Simulation summary

compound, case, functional, remark, quadrupolar coupling C_Q(²H) [MHz], EFG asymmetry parameter η
"gallium zinc oxide (amorphous, 1 Ga per 1 Zn)", "H atom (neighbours Zn at 1.64 Å (which has 3 O), Ga at 1.79 Å (2 O); nearest O at 2.63 and 2.65 Å) at an O vacancy holding one H (charge -1; as H on metal; the missing O was bonded to 2 Ga and 1 Zn; nearest metals Ga at 1.4 Å, Ga at 2.0 Å, Zn at 2.0 Å, Ga at 3.3 Å and Ga at 3.5 Å)", LAK on r²SCAN geometries, "such values missed their lab check, which had only other elements; a learned potential made the glass; metals trap two of the electrons; includes a lasting rearrangement of the glass", 0.070, 0.33
"indium gallium oxide (amorphous, 1 In per 5 Ga)", "H atom (of a hydroxyl; nearest O at 0.978 and 1.75 Å; its O has Ga at 1.91 Å (which has 6 O), Ga at 2.13 Å (4 O), Ga at 2.18 Å (5 O)) at interstitial H (charge -1; as a hydroxyl; nearest metals Ga at 2.2 Å, Ga at 2.3 Å, Ga at 2.3 Å, Ga at 2.6 Å and Ga at 2.7 Å)", LAK on r²SCAN geometries, "such values missed their lab check, which had only other elements; a learned potential made the glass; metals trap two of the electrons, and in HSE06 such forms are almost never as stable as charge +1; includes a lasting rearrangement of the glass", 0.241, 0.07